DFT results

Within DFT (PBEsol), rhombohedral F6 Ni1 Sb1 (R-3, rhombohedral) (under 3 GPa) is found to have a DOS within ~0.2 eV of EF of 0.316 states/eV per atom, a spin polarization P close to the Fermi level of -70.94 % and a maximum local spin moment of 1.456 μB.
Ta5Mo (Cmmm) (at 12 GPa) was studied in DFT (LDA), where its DOS within ~0.2 eV of EF equals 1.078 states/eV per atom.
Within LAK, hexagonal Mn3Ge is found to have a DOS within ~0.2 eV of EF of 0.660 states/eV per atom, a spin polarization P close to the Fermi level of -38.87 % and a maximum local spin moment of 3.627 μB. Experiment gives Mn3Ge (P63/mmc) an ordered moment of 2.4 μB (D0_19, for Mn, 77 K, composition Mn3.4Ge).
rhombohedral Al1 B4 N1 P4 (R3m, rhombohedral) was studied in DFT (PBEsol), where its DOS within ~0.2 eV of EF equals 0.194 states/eV per atom.
CdSnS (P3m1) (+1.2% biaxial strain in the (0001) plane) was studied in HSE12s, where its DOS within ~0.2 eV of EF equals 0.283 states/eV per atom and its average electron speed at the Fermi level equals 7.495 10⁵ m/s.
Within DFT (PBEsol), tetragonal Al2 Rh2 Y1 (I4/mmm, tetragonal) is found to have a DOS within ~0.2 eV of EF of 0.500 states/eV per atom, a Voigt–Reuss–Hill shear modulus of 27.46 GPa, a VRH Young's modulus of 77.00 GPa, a c11 of 148.4 GPa, a c12 of 109.7 GPa and a c13 of 126.2 GPa.
W2Mo2CrN5 (P3m1) (+1.5% uniaxial strain along [0001]) was studied in GAM, where its DOS within ~0.2 eV of EF equals 0.732 states/eV per atom, its strain energy Es equals 3.654 meV/atom and its uniaxial stress (tension positive) equals 8.112 GPa.
Within r2SCAN+D3(BJ), trigonal Se2 Ta1 Te2 Zr1 (P-3m1, trigonal) is found to have a DOS within ~0.2 eV of EF of 0.458 states/eV per atom.
Within AM05, tetragonal Cr4 Ta5 W1 (P4/mmm, tetragonal) is found to have a DOS within ~0.2 eV of EF of 1.009 states/eV per atom.
orthorhombic Ga1 Gd4 Hg2 Pt1 (Pmmm, orthorhombic) (under uniaxial strain of -2.25% in the [010] direction, other dimensions fixed) was studied in DFT (r2SCAN), where its DOS within ~0.2 eV of EF equals 0.726 states/eV per atom, its spin polarization P close to the Fermi level equals 21.59 %, its maximum local spin moment equals 7.216 μB, its strain energy Es equals 3.279 meV/atom and its uniaxial stress (tension positive) equals -2.041 GPa.
cubic Te1 Zr7 (Fm-3m, cubic) was studied in DFT (LDA), where its DOS within ~0.2 eV of EF equals 1.170 states/eV per atom.
orthorhombic Hf4 Pt3 Ti1 (Cmmm, orthorhombic) was studied in DFT (LDA), where its DOS within ~0.2 eV of EF equals 1.248 states/eV per atom.
tetragonal Ir1 Li2 Mg1 (I4/mmm, tetragonal) was studied in hybrid DFT (HSE06) (remark: doubtful), where its DOS within ~0.2 eV of EF equals 0.305 states/eV per atom and its average electron speed at the Fermi level equals 8.034 10⁵ m/s.
cubic Ag3 P1 Se4 (P-43m, cubic) (constrained to the Ag3PS4 lattice) was studied in DFT (r2SCAN), where its DOS within ~0.2 eV of EF equals 0.106 states/eV per atom.
Nb2TiTa2C5 (R3m) was studied in rMS-RPBEl (remark: doubtful), where its DOS within ~0.2 eV of EF equals 0.300 states/eV per atom.
hexagonal Mg7 Sn1 (P-6m2, hexagonal) was studied in DFT (r2SCAN) (remark: doubtful), where its DOS within ~0.2 eV of EF equals 0.436 states/eV per atom.